gas-phase reaction YCp2(NMe2) → YCp2 + NMe2; r2SCAN-D4//PBE0-D3(BJ) (remark: not checked against measurements); DH_298 (bond dissociation enthalpy) 332.7 kJ/mol
gas-phase reaction SiH2(py) → SiH2 + pyridine, py: pyridine; ωB97M(2)//PBE0-D3(BJ) (remark: not checked against measurements); DH_298 (bond dissociation enthalpy) 128.7 kJ/mol
gas-phase reaction BMe2(OAc) → BMe2 + OAc; ωB97M(2)//PBE0-D3(BJ) (remark: not checked against measurements); DH_298 (bond dissociation enthalpy) 564.3 kJ/mol
gas-phase reaction GaH2(NEt2) → GaH(NEt2) + H; CCSD(T)//PBE0-D3(BJ) (remark: not checked against measurements); DH_298 (bond dissociation enthalpy) 347.0 kJ/mol